At the RPBE on rescaled r2SCAN geometries level, the H-O pair (interstitial H and O off-centre on a vacant Ni site) in NiSi (Pnma) (MnP type structure, 96-site supercell) (remark: not checked against measurements; may include binding to the vacancy beside O; only an order of magnitude, with no vibrational entropy) shows a log₁₀ K_eq for the pairing reaction X + Y ⇌ XY at 100 °C (dilute limit, concentrations normalized per host atom) of 6.3 and a log₁₀ K_eq for the pairing reaction X + Y ⇌ XY at 400 °C (dilute limit, concentrations normalized per host atom) of 3.9.